compound & system & theory & remark & potential energy (relative to the slab at rest and the projectile far away) [eV] \\
\hline
clean Ge(100) (p(2×2), buckled dimers) & one impact of a neutral 15 eV Ar atom, arriving at 90° to the surface plane, directed at a point 0.1 Å from the highest germanium atom, line of approach 0.10 Å from top Ge and 1.87 Å from Ge 1.6 Å down from the top, target at 0 K, as the force on the impinging particle reaches its maximum & RPBE on r2SCAN geometries & not checked against measurements; one trajectory, not a mean & 9.88 \\
β-Si3N4(0001) carrying 6.0 nm⁻² NH2 and 6.0 nm⁻² NH, NH2-to-Cl exchanged at 6.0 nm⁻² & one impact of a neutral 50 eV Ar atom, incident along the surface normal, aim point 0.1 Å from the topmost Si, trajectory 1.00 Å from Cl (1.7 Å above the top) and 0.10 Å from Si (0.1 Å below the top), T = 0 K, at peak force on the projectile & RPBE on r2SCAN geometries & not checked against measurements; one trajectory, not a mean & 16.24 \\
pristine Si0.5Ge0.5(100) in the p(2×2) asymmetric-dimer configuration & one impact of a neutral 15 eV Ar atom, incident along the normal, aimed at a point 0.1 Å from the highest atom, which is Ge, on a line that passes 0.09 Å from Ge at the top and 1.84 Å from Ge 1.7 Å below the top, slab at 0 K, at the moment of the greatest force on the projectile & r2SCAN+rVV10 on r2SCAN geometries & not checked against measurements; one trajectory, not a mean & 9.27 \\
H-passivated 2×1 Si(100) surface with each dimer atom capped by a single H & one impact of a neutral 25 eV H atom, perpendicular incidence, path 1.92 Å from one Si lying 1.2 Å below the top and 0.14 Å from a second Si lying 2.5 Å below the top, slab temperature 0 K, at the time of largest force on the projectile & RPBE on r2SCAN geometries & not checked against measurements; the pseudopotentials make the closest collision's repulsion too low; one trajectory, not a mean & 22.93 \\
bare Mo(110) & one impact of a neutral 25 eV Ne atom, incident along the normal, aimed at a point 0.1 Å from the highest Mo atom, on a line that passes 0.10 Å from Mo at the top and 1.47 Å from Mo 2.1 Å below the top, slab at 0 K, at the moment of the greatest force on the projectile & PBEsol on r2SCAN geometries & not checked against measurements; one trajectory, not a mean & 20.27 \\
fluorinated (-111)-oriented surface of monoclinic-phase HfO2 with fluorine at 18.3 atoms per square nanometre & one impact of a neutral 50 eV Ne atom, θ = 0°, impact point 0.1 Å from the uppermost Hf atom, impact parameter 0.54 Å to an F at +1.8 Å and 0.10 Å to an Hf at 0 Å relative to the top, T_s = 0 K, at the instant of maximum projectile force & HSE06 on r2SCAN geometries & not checked against measurements; one trajectory, not a mean & 19.74 \\
copper (111) after deposition of 9.1 Cl per nm² onto the bare surface & one impact of a neutral 15 eV Ar atom, normal incidence, impact parameter 0.84 Å to Cl (1.6 Å above the top) and 0.17 Å to Cu (0.4 Å below the top), slab at 0 K, at the instant of peak force on the projectile & r²SCAN & not checked against measurements; one trajectory, not a mean & 6.40 \\
rearranged form of amorphous Al2O3 with F & one impact of a neutral 25 eV Ar atom, incident along the normal, aimed at a point 0.1 Å from the highest atom, which is F, on a line that passes 0.07 Å from F 1.3 Å above the top and 0.98 Å from Al at the top, slab at 0 K, at the moment of the greatest force on the projectile & PBEsol on r2SCAN geometries & not checked against measurements; one trajectory, not a mean; a learned potential made the glass & 9.56 \\
bare Ru(0001) & one impact of a neutral 25 eV H atom, incident along the normal, on a line that passes 0.77 Å from Ru at the top and 1.30 Å from Ru 2.0 Å below the top, slab at 0 K, at the moment of the greatest force on the projectile & PBEsol on r2SCAN geometries & not checked against measurements; one trajectory, not a mean; leaves out the loss to the electrons, which may be larger & 18.37 \\
amorphous InGaZnO4 with no surface termination & one impact of a neutral 25 eV Cl atom, normal incidence, impact line 0.86 Å from an O atom 2.0 Å below the top and 1.02 Å from a Zn atom 2.0 Å below the top, slab at 0 K, at peak force on the projectile & r²SCAN & not checked against measurements; one trajectory, not a mean; a learned potential made the glass & 12.25 \\
clean (100)-oriented tungsten surface & one impact of a neutral 8 eV He atom, incidence along the surface normal, lateral distance 1.29 Å to one W at the top and 1.64 Å to another W at the top, slab temperature 0 K, at peak projectile force & RPBE on r2SCAN geometries & not checked against measurements; one trajectory, not a mean & 4.20 \\